Simulation summary

At the RPBE//rev-vdW-DF2 level, the reaction Ir(acac)(CO)2* → Ir(CO)2* + acac* on Al/Ir-terminated IrAl(110) (acac: acetylacetonate) (remark: DFT didn't follow the whole path) shows an activation barrier from the adsorbed reactant of 1.48 eV and an energy of the transition state relative to the gas-phase reactant of 0.57 eV. At the RPBE//rev-vdW-DF2 level, the surface reaction CoCl(ads) → Co(ads) + Cl(ads) on Co(0001) (remark: the saddle has no imaginary mode on a rigid slab) shows an activation barrier from the adsorbed reactant of 0.50 eV. According to rev-vdW-DF2, the reaction CH3C(C)CHC(CH3)CHO* → CH3C(C)CHC(CH3)CO* + H* on Ru(0001) (remark: this method missed its lab check) has an activation barrier from the adsorbed reactant of 0.13 eV. At the rev-vdW-DF2 level, Cl–H bond cleavage in adsorbed HCl, leaving Cl* and H*, on θ-CuAl2(001) with Al termination (remark: this method missed its lab check) shows an activation barrier from the adsorbed reactant of 0.06 eV and an energy of the transition state relative to the gas-phase reactant of -0.17 eV. At the RPBE//rev-vdW-DF2 level, the cleavage of adsorbed TiF3 into adsorbed TiF2 and one F adatom on the Si-terminated (021) face of TiSi2 in the C49 structure (lattice constants ordered a < c < b) (remark: the surface itself rearranges) shows an activation barrier from the adsorbed reactant of 0.60 eV. At the optB88-vdW//rev-vdW-DF2 level, the surface reaction MoO(NH2)Cl4(ads) → MoOCl4(ads) + NH2(ads) on Mo/N-terminated β-Mo2N(001) (remark: the same calculation in rev-vdW-DF2 missed its lab check; the barrier may be too low, as DFT didn't follow the whole path) shows an activation barrier from the adsorbed reactant of 0.40 eV. At the r2SCAN+rVV10//rev-vdW-DF2 level, the reaction Ir(cyclo[CH2CHCHCHCHCH])(EtCp)* → Ir(EtCp)* + cyclo[CH2CHCHCHCHCH]* on Ir(111) (remark: the same calculation in rev-vdW-DF2 missed its lab check) shows an activation barrier from the adsorbed reactant of 0.59 eV. According to r2SCAN+rVV10//rev-vdW-DF2, Rh–CH2CHCHCH bond cleavage in adsorbed Rh(CH2CHCHCH), giving Rh* + CH2CHCHCH*, on Rh(111) (remark: the same calculation in rev-vdW-DF2 missed its lab check; the slab's lower magnetic state isn't used) has an activation barrier from the adsorbed reactant of 0.53 eV. According to RPBE//rev-vdW-DF2, the decomposition AlClF2* → AlF2* + Cl* over Al-terminated γ-TiAl(110) has an activation barrier from the adsorbed reactant of 0.48 eV and an energy of the transition state relative to the gas-phase reactant of -1.11 eV. According to r2SCAN+rVV10//rev-vdW-DF2, the reaction SiClN(C(CH3)(NCH3))(CH3)* → Me-amd* + SiCl* on Si-terminated IrSi(011) (axes b < a < c) (Me-amd: N,N'-dimethylacetamidinate) (remark: the same calculation in rev-vdW-DF2 missed its lab check) has an activation barrier from the adsorbed reactant of 1.14 eV. At the optB88-vdW//rev-vdW-DF2 level, CH3Cl_ads → CH3_ads + Cl_ads on silicon-terminated tetragonal MoSi2(112) (remark: the same calculation in rev-vdW-DF2 missed its lab check) shows an activation barrier from the adsorbed reactant of 0.61 eV and an energy of the transition state relative to the gas-phase reactant of 0.21 eV. According to optB88-vdW//rev-vdW-DF2, CH3C(CH)N* dissociation into CH3CN* and CH* on Mo(110) (remark: the same calculation in rev-vdW-DF2 missed its lab check) has an activation barrier from the adsorbed reactant of 0.69 eV. According to r2SCAN+rVV10//rev-vdW-DF2, OC(O)C(O)CC(O)O(ads) → OC(O)CC(O)CO(ads) + O(ads) on the Cu(111) surface (remark: the same calculation in rev-vdW-DF2 missed its lab check; a lower path, on which other bonds change too, may exist) has an activation barrier from the adsorbed reactant of 1.40 eV. At the RPBE//rev-vdW-DF2 level, the surface reaction CH3C_ads → CH3_ads + C_ads over W(110) shows an activation barrier from the adsorbed reactant of 1.89 eV. According to rev-vdW-DF2, the reaction Ti(N(CH3)2)3Cp(NH)* → Ti(N(CH3)2)2Cp(NH)* + N(CH3)2* on N/Ti-terminated TiN(100) (remark: this method missed its lab check) has an activation barrier from the adsorbed reactant of 0.02 eV. According to RPBE//rev-vdW-DF2, the reaction iPr-dad* → 2 CH3CH(CH3)NCH* on Ni/Si-terminated NiSi(111) (iPr-dad: 1,4-diisopropyl-1,4-diazabutadiene) (remark: the surface itself rearranges; the barrier may be too low, as DFT didn't follow the whole path) has an activation barrier from the adsorbed reactant of 0.52 eV.